First-principles data

According to HSE, orthorhombic La<sub>2</sub>LiHO<sub>3</sub> (Immm) has a calculated minimum direct band gap of 3.96 eV and a calculated band gap with SOC of 3.14 eV.